DFT results

optB88-vdW//rev-vdW-DF2 gives the (110) facet of NiAl, Al/Ni-terminated, with adsorbed CH3O (0.94 nm² cell) (remark: not checked against measurements; the surface itself rearranges) a mean formation energy per adsorbate (8.5 per nm², against CH4(g), H2O(g) and H2(g)) of 0.07 eV and a mean formation energy per adsorbate (9.6 per nm², against CH4(g), H2O(g) and H2(g)) of 0.15 eV. harmonic transition-state theory on RPBE//rev-vdW-DF2 gives SiCl3CH3* dissociation into CH3* and SiCl3* on Ir(111) (remark: only an estimate, as no saddle converged) a log10 of the backward rate constant in s⁻¹ (300 °C, per site at unit coverages) of -3.3 and a log10 of the reaction probability per collision from the gas (300 °C) of -17.8. harmonic transition-state theory on r2SCAN+rVV10//rev-vdW-DF2 gives CH3NCO* dissociation into CH3N* and CO* on Ru(10-11) (remark: the same calculation in rev-vdW-DF2 missed its lab check on barriers) a log10 of the forward rate constant in s⁻¹ (200 °C) of 9.1, a log10 of the forward rate constant in s⁻¹ (300 °C) of 9.9, a log10 of the forward rate constant in s⁻¹ (400 °C) of 10.4, a log10 of the backward rate constant in s⁻¹ (300 °C, per site at unit coverages) of -2.3 and a log10 of the reaction probability per collision from the gas (300 °C) of 0.0. transition-state theory on HSE06-D3(BJ)//r2SCAN+rVV10 predicts that the reaction O-H* + HBpin → O-B(pin)* + H2 (HBpin = pinacolborane) on amorphous SiO2 with 4.1 OH per nm² (1.45 nm² cell, gas at 10 Pa) (remark: not checked against measurements; one patch of a glass that a learned potential made; the slab has a lower form) has a log10 of the rate constant of desorption of the gaseous product in s⁻¹ (250 °C) of 12.8. ωB97M-V//ωB97X-D3(BJ) predicts that gaseous PdH(acac) (name: (acetylacetonato)hydridopalladium) has a C 2p share of the orbital emptied by vertical ionization of 55 %, a O 2p share of the orbital emptied by vertical ionization of 36 %, a Pd 4d share of the orbital emptied by vertical ionization of 5 % and a root-mean-square radius of the orbital emptied by vertical ionization of 1.8 Å. HSE predicts that oxygen vacancy near the a-Al2O3/a-InGaZn4O7 interface (2.2 Å into the amorphous InGaZn4O7 from interface 1, at a site bonded to 4 Zn) (remark: one site in one model; a metastable level; the glass itself may hold the carrier; this method missed its lab check) has a transition level above valence band of amorphous InGaZn4O7 (+1/0) of 1.64 eV, a transition level below conduction band of amorphous InGaZn4O7 (+1/0) of 0.84 eV, a transition level above valence band of amorphous Al2O3 (+1/0) of 1.43 eV and a transition level below conduction band of amorphous Al2O3 (+1/0) of 4.01 eV. PBEsol on HSE06 geometries gives the model's 4 O atoms bonded to three Ga in the amorphous InGa3Zn2O8 in a stack of bilayer of a-Al2O3 on top of a-InGa3Zn2O8 (remark: atoms' shifts narrowly missed their lab check; one small model of the interface) a mean initial-state O 1s binding-energy shift (relative to the mean line inside the amorphous InGa3Zn2O8) of 0.25 eV, a lowest initial-state O 1s binding-energy shift (relative to the mean line inside the amorphous InGa3Zn2O8) of -0.30 eV and a highest initial-state O 1s binding-energy shift (relative to the mean line inside the amorphous InGa3Zn2O8) of 0.72 eV. RPBE//rev-vdW-DF2 predicts that a (211)-oriented MoSi2 surface (space group I4/mmm) (outer planes as cut: Si/Mo/Si/Si at depths of 0.0/0.5/0.9/1.4 Å, axes: 3.2 × 3.2 × 7.9 Å) (remark: not checked against measurements) has a surface energy of 2.1 J/m². harmonic transition-state theory on optB88-vdW//rev-vdW-DF2 gives the reaction COOH* → CO2* + H* on Cu(111) (remark: the same calculation in rev-vdW-DF2 missed its lab check on barriers) a log10 of the forward rate constant in s⁻¹ (200 °C) of 2.0, a log10 of the forward rate constant in s⁻¹ (300 °C) of 4.0, a log10 of the forward rate constant in s⁻¹ (400 °C) of 5.5 and a log10 of the backward rate constant in s⁻¹ (300 °C, per site at unit coverages) of -3.3. ωB97M-V/C-PCM//B3LYP-D4 gives aqueous Ti-O scission with H2PO4⁻ as the etching species (Ti(OH)3-OTi(OH)3 cluster for TiO2) (3 further explicit waters, etchant at 1 mol/L, a second alternative to the lowest path found, a path on which the metal first binds the new group) (remark: this method missed its lab check; the metal has fewer neighbors than in many solids, so may react far more easily than its film; the metal may hold too few waters; ωB97M-V's barriers on metals are below measured ones; forms with a further bridge, which can be much lower, were left out) a Gibbs energy barrier at 25 °C (largest rise from the reactants or any minimum reached first) of 61.7 kJ/mol. RPBE predicts that the Cd_{Ni} defect in NiSi2 (space group Fm-3m) (remark: not checked against measurements) has a relaxation volume of 23.4 Å³, a slope of the formation energy with tensile biaxial strain in the (001) plane of -117 meV/% and a slope of the formation energy with tensile strain under uniaxial stress along [100] of -34 meV/%. PBEsol on HSE06 geometries gives Si_{Hf}-N_{O} in monoclinic HfO2 (charge +2, spin 1/2, on the O site with 3 Hf at a mean 2.08 Å, about C1 symmetry) a net spin on all the Hf atoms of 0.01 electrons, a net spin on all the N atoms of 0.67 electrons, a net spin on all the O atoms of 0.31 electrons and a net spin on all the Si atoms of 0.00 electrons. r2SCAN with half a core hole gives an O atom (neighbours Zn at 2.04 Å (which has 4 O), In at 2.08 Å (5 O), In at 2.14 Å (5 O), In at 2.16 Å (6 O)) in amorphous InGaZnO4 of low density (5.24 g/cm³) (defect-free, quenched sample 4, 1 eV broadening, energy scale calibrated to ZnO's measured peak) (remark: not checked against measurements; a learned potential made the glass) a peak cross-section of the O K-edge absorption (1st of 2 peaks) of 1.03 Mb and a peak cross-section of the O K-edge absorption (2nd of 2 peaks) of 1.00 Mb. HSE06 on r2SCAN+rVV10 geometries gives AlN (wurtzite), Ca content 8.33% and Si content 8.33% of cation sites ((0001) film at +3% biaxial strain, one quasi-random Al40Ca4Si4N48 cell, lowest unconstrained path found for polarization reversal in 48 formula units) a computed band gap (at the transition state) of 4.0 eV. GGA-PBEsol predicts that TiO2:Hf (rutile, 1 Hf_Ti in 16 f.u.) (stress-free, space group Fmm2, the ideal rutile cell's axes a ≤ b) (remark: the same calculation in PBEsol on the r2SCAN+rVV10 structure missed its lab check) has an optical permittivity along a of 7.12, an optical permittivity along b of 7.12 and an optical permittivity along c of 8.43. HSE06-D3(BJ)//r2SCAN+rVV10 gives the reaction SiH2Cl2(g) → SiHCl2* + H* (dissociative adsorption) at the two atoms of one dimer (bare Si and bare Si) on clean Si(001)-2×1, strained by −1.5% in its plane (2.29 nm² cell) (remark: not checked against measurements) an adsorption energy before reaction (negative if bound) of -0.64 eV and a reaction energy (from the separated reactants to the product) of -2.49 eV. GGA-PBEsol gives interstitial B at the (110) twin boundary in NiSi with the MnP structure (one solute atom per 0.68 nm²) (remark: not checked against measurements; the fracture surfaces are metastable) a Rice-Wang change in the work of separation per solute atom (negative if embrittling) (solute at its most stable site on either fracture surface) of -1.56 eV. harmonic transition-state theory on optB88-vdW//rev-vdW-DF2 gives the surface reaction Al(C2H5)2* + RuCl4* ⟶ Al(C2H5)2Cl* + RuCl3* on the Al-terminated RuAl(100) slab (remark: the same calculation in rev-vdW-DF2 missed its lab check on barriers; a bond is so stretched that an adsorbate may be little more than its pieces) a log10 of the backward rate constant in s⁻¹ (300 °C, per site at unit coverages) of 4.3. PBE0-D3(BJ)//ωB97X-D3(BJ) predicts that the gas-phase dissociation TaCl4(acac) → TaCl4 + acac (acac: acetylacetonato) (remark: not checked against measurements) has a bond dissociation energy at 0 K of 4.26 eV. ωB97M-V/SMD//B3LYP-D4 with no outer waters gives the aqueous [Si(C6H5O)(OH)3] complex (tetrahedral, singlet, ligand bound by 1 phenolic O; ligand, in any protonation state: phenolate) a Wiberg bond order from Si to the ligand's phenolic O of 0.69, a lowest Wiberg bond order from Si to hydroxide of 0.76 and a highest Wiberg bond order from Si to hydroxide of 0.77. HSE gives nitrogen vacancy near the Si3N4/Si(111) interface (5.1 Å into the amorphous Si3N4 from interface 2, at a site bonded to 3 Si) (remark: one site in one model; not converged with the cell's size; this method missed its lab check) an effective correlation energy U (charge 0) of -1.28 eV. HSE gives Ga on Se's site in free-standing monolayer GaSe (remark: the defect holds the carrier little better than the perfect sheet does; such values missed their lab check) a transition level above valence band (+2/+1) of -0.31 eV, a transition level below conduction band (+2/+1) of 3.15 eV and a transition level relative to the vacuum level (+2/+1) of -6.62 eV. rev-vdW-DF2 gives solid Ga2(C8H14BO)2(tBu)4 (C8H14BO has SMILES [O-]B1C2CCCC1CCC2) (molecular crystal, space group P1, 1 formula unit per primitive cell) a density of 1.319 g/cm³. ωB97M-V//ωB97X-D3(BJ) predicts that the gas-phase formation of CH3B(CH3)SiH3 and SiH3CH3 from B(CH3)3 and Si2H6 by silylation (remark: not checked against measurements) has a reaction enthalpy at 298 K of 28.4 kJ/mol, a Gibbs energy of reaction at 100 °C and 1 bar of 25.9 kJ/mol, a Gibbs energy of reaction at 200 °C and 1 bar of 24.9 kJ/mol, a Gibbs energy of reaction at 300 °C and 1 bar of 23.8 kJ/mol and a Gibbs energy of reaction at 400 °C and 1 bar of 22.7 kJ/mol.